Calculated properties

PBEsol run on CoSi2 on Si, type B, 1/3 B in plane 0, doped to 3 × 10²⁰ cm⁻³ finished: work of separation = 3.22 J/m^2, depth of the Fermi energy within the bands of the slab itself = 0.00 eV
VASP (PBEsol) run on Cu Σ5(210) with B finished: work of separation = 3.23 J/m^2, segregation energy E_seg = -1.45 eV per solute, segregation energy of the most weakly bound solute = -1.45 eV, grain boundary expansion = 0.377 Å
PBE run on Ir Σ5(210) with B and Hf finished: work of separation = 4.77 J/m^2, segregation energy E_seg = -1.56 eV per solute, embrittling potency of the solute = -0.146 eV per solute, segregation energy of the most weakly bound solute = -1.66 eV
PBEsol run on TiC electrode on a bilayer dielectric of 1.8-nm-thick HfO₂ and 0.7-nm-thick SiO₂ with 3 nitrogen atom(s) in the oxygen plane and 4 tantalum atom(s) in the contact plane finished: work of separation = 7.33 J/m^2
Our DFT code (PBE) run on Ti Σ7(21-30) with Ni finished: work of separation = 3.34 J/m^2, segregation energy E_seg = -0.911 eV per solute, segregation energy of the most weakly bound solute = -0.911 eV, grain boundary expansion = 0.289 Å
PBEsol rigid separation run on TiN metal gate on 2.1 nm HfO₂ over 0.5 nm SiO₂ (cap plane: 1 Y, oxygen plane: 3 N, contact plane: 4 Mo) finished: work of separation = 7.70 J/m^2
PBEsol run on Al/GaP(110) interface with an interlayer of 1 atomic layers of Si finished: work of separation = 2.38 J/m^2, FLP factor S = 0.073
PBE run on B- and Be-decorated Σ7(213̄0) boundary of Ru finished: work of separation = 5.14 J/m^2, segregation energy E_seg = -1.90 eV per solute, embrittling potency of the solute = -0.244 eV per solute, segregation energy of the most weakly bound solute = -1.78 eV